| Formula | System | Theory | Remark | Energy of molecular adsorption, with negative values meaning bound [eV] |
|---|---|---|---|---|
| bare Mo(110) | diethyl sulfide adsorbed, 1.12 nm² cell | optB88-vdW//r²SCAN+rVV10 | not checked against measurements | -2.10 |
| bare ruthenium(0001) | MoCl5 adsorbed on a full inhibitor layer of 3-hexyne (bound by hexyne → C6H9* + ½ H2; 3.2 per nm²), less one molecule per cell,, slab cell with a surface area of 1.57 nm² | r²SCAN+rVV10 | not checked against measurements | -2.78 |